Compound & Case & Theory & Remark & Isotropic HFCC of ²⁹Si [MHz] & ²⁹Si anisotropic hyperfine parameter b (with A∥ = a + 2b) [MHz] \\
\hline
Si & interstitial Nb (Nbᵢ), charge +2, spin 3/2, about Td symmetry, nucleus: Si with 4 Si at 2.35 to 2.44 Å and 1 Nb at 2.79 Å, 2.79 Å from the atom with the most spin, mean of 6 alike & hybrid DFT (HSE06) & sensitive to the k-mesh; the isotropic part lacks core polarization & -1.67 & -4.76 \\